We ran r2SCAN on Sr2Ga2F10·H2O [Cmce] and found that its nearest-neighbour O–H distance is 0.99 Å, its nearest-neighbour H–F distance is 1.62 Å, its nearest-neighbour Ga–F distance is 1.86 Å and its nearest-neighbour Sr–F distance is 2.46 Å.
We ran r2SCAN+rVV10 on TcOCl2 [C2/m, No. 12] and found that its nearest-neighbour Tc–O distance is 1.84 Å and its nearest-neighbour Tc–Cl distance is 2.40 Å.